Calculated properties

Compound	Case	Theory	Remark	Result
NH3* decomposition to NH2* + H* over Rh(211) in the presence of coadsorbed ethylcyclopentadienyl (EtCp) at 1.7 nm⁻²	lateral cell area: 1.78 nm²	rev-vdW-DF2	this method missed its lab check on clean surfaces' barriers	activation barrier from the adsorbed reactant 0.94 eV; reverse activation barrier from the separately adsorbed products 1.36 eV
reaction TaF5* → TaF4* + F* on Si-terminated TaSi2(10-12) precovered with 6.5 CH3 per nm²	lateral cell area: 1.53 nm²	rev-vdW-DF2	this method missed its lab check on clean surfaces' barriers; the surface itself rearranges; the layer rearranges into a higher form than its reference, and a lower one may exist; getting through the layer probably has a higher barrier	activation barrier from the adsorbed reactant 0.67 eV; energy of the transition state relative to the gas-phase reactant 0.24 eV
the reaction CHCHCCH* → C2H2* + CHC* on Hf/N-terminated HfN(100)	-	optB88-vdW//rev-vdW-DF2	the same calculation in rev-vdW-DF2 missed its lab check	activation barrier from the adsorbed reactant 1.30 eV
dissociation of adsorbed Ru(acac)2(CO)2 into Ru(acac)(CO)2* and acac* on ruthenium(10-15) bearing a NH precoverage of 5.9 nm⁻²	1.69 nm² cell, acac: acetylacetonate	optB88-vdW//rev-vdW-DF2	the same calculation in rev-vdW-DF2 missed its lab check on clean surfaces' barriers; the layer rearranges into a higher form than its reference, and a lower one may exist; the search may have missed a lower arrangement of the layer; DFT didn't follow the whole path	activation barrier from the adsorbed reactant 1.57 eV; energy of the transition state relative to the gas-phase reactant -0.81 eV
SiH2I2* → SiHI2* + H* on the Si-terminated MnP-type RhSi(011) surface (b < a < c setting) with 12.6 Si nm⁻² preadsorbed	lateral cell area: 1.58 nm²	rev-vdW-DF2	this method missed its lab check on clean surfaces' barriers; the search may have missed a lower arrangement of the layer	activation barrier from the adsorbed reactant 0.29 eV; reverse activation barrier from the separately adsorbed products 1.10 eV; energy of the transition state relative to the gas-phase reactant -0.35 eV
elementary step SiH2I2* → SiHI2* + H* on NiSi(111) (Ni/Si termination, PF3 precoverage 2.6 nm⁻²)	lateral cell area: 1.16 nm²	r²SCAN+rVV10//rev-vdW-DF2	the same calculation in rev-vdW-DF2 missed its lab check on clean surfaces' barriers; it may split as it lands; the barrier may be too high, as the path starts above the reactants' lowest state; the layer rearranges into a higher form than its reference, and a lower one may exist	activation barrier from the adsorbed reactant 0.57 eV
the reaction HI* → H* + I* on Ru/Si-terminated CsCl-type RuSi(110) precovered with 5.1 I per nm²	0.97 nm² cell	rev-vdW-DF2	this method missed its lab check on clean surfaces' barriers	activation barrier from the adsorbed reactant 0.21 eV
SiCl2I* → SiClI* + Cl* on C49 TiSi2(021) (Si-terminated, a < c < b setting)	-	rev-vdW-DF2	this method missed its lab check; the surface itself rearranges; a bond is so stretched that an adsorbate may be little more than its pieces; further bonds break past the saddle	activation barrier from the adsorbed reactant 0.02 eV
the reaction HCHO* → HCO* + H* on Ir(111) precovered with 1.9 (EtCp) per nm²	1.61 nm² cell	rev-vdW-DF2	this method missed its lab check on clean surfaces' barriers; the saddle is mainly another motion than the bond's breaking	activation barrier from the adsorbed reactant 0.13 eV; reverse activation barrier from the separately adsorbed products 0.56 eV
surface reaction Ta(CH3OH)(CH3O)3(NH2)* → Ta(CH3O)3(NH2)* + CH3OH* on the N termination of ε-phase TaN(10-11)	-	rev-vdW-DF2	this method missed its lab check	activation barrier from the adsorbed reactant 0.44 eV
reaction IrCl(CO)* → IrCl* + CO* on Si-terminated IrSi(011) (axes b < a < c) precovered with 2.5 Cl per nm²	lateral cell area: 1.57 nm²	rev-vdW-DF2	this method missed its lab check on clean surfaces' barriers; an adsorbed state may be short-lived	activation barrier from the adsorbed reactant 1.13 eV
the reaction (CH3)3CNH2* → (CH3)3CNH* + H* on Mo(110) precovered with 3.6 N(CH3)2 per nm²	1.12 nm² cell	RPBE//rev-vdW-DF2	the layer rearranges into a higher form than its reference, and a lower one may exist; the reactant is unbound in this method, so this means little	activation barrier from the adsorbed reactant 1.13 eV